DFT results

PET-OMAD-S (machine-learned potential) predicts that Li2HgSnSSe3 (Cm) has a shear modulus (Hill average) of 12.65 GPa, a Young's modulus (Hill average) of 33.80 GPa, a Poisson's ratio (Hill average) of 0.336, a longitudinal speed of sound in a polycrystal of 3.187 km/s, a transverse speed of sound in a polycrystal of 1.583 km/s and an elastic Debye temperature of 181.4 K.
LDA gives ThTeF2 (Pmmn) (remark: doubtful) an electron effective mass of 1.83 electron masses.
HSE06 gives Ca2Al2Se5 (Ima2) a volume of 24.6 Å³ per atom.
r2SCAN gives InAlP2 (P-4m2) (+3% biaxial strain in the (001) plane) an energy relative to the unstrained cell of 13.94 meV/atom and a mean in-plane stress, positive in tension of 3.165 GPa.
MGGAC predicts that SnBr2I2 (C2/c) (P = 3 GPa) has a calculated smallest direct gap of 2.767 eV.
HSE12 predicts that HfTiP (P-62m) has a density of states within about 0.2 eV of the Fermi level of 0.390 states/eV per atom.
rVV10 predicts that BiSbTe3 (P2/m) (P = 0.5 GPa) (remark: doubtful: the gap is so narrow that the bands may be crossed or inverted) has a calculated band gap of 0.07 eV.
PBEsol predicts that Y2PtN2 (I4/mmm) has a volume of 14.7 Å³ per atom.
SevenNet-l3i5 (machine-learned potential) gives SrPdFeGe2 (F222) a highest zone-centre vibration of the computed cell of 199.1 cm⁻¹.
r2SCAN+SOC gives Ge3BiGaTe6 (R3m) (remark: doubtful: it includes the strain energy of another functional's geometry) a formation energy of -0.09 eV per atom.
LDA predicts that ordered Sc0.5In0.5N (Pmma) has a calculated band gap of 1.13 eV.
PBEsol predicts that GePb3C3Sn (R3m) has a density of states within about 0.2 eV of the Fermi level of 0.405 states/eV per atom, an elastic constant C11 of 127.5 GPa, an elastic constant C12 of 51.13 GPa, an elastic constant C13 of 51.31 GPa, an elastic constant C33 of 76.94 GPa and an elastic constant C44 of 0.20 GPa.